Ca3GeO (Pnma), F_O defect | derived from HSE06, and from a hydrogen-like model (on r2SCAN's band mass), and from the study of a defect (r2SCAN, against HSE06's band edges) | formation energy ΔEf of the ionised F impurity at EF = EC 0.99 eV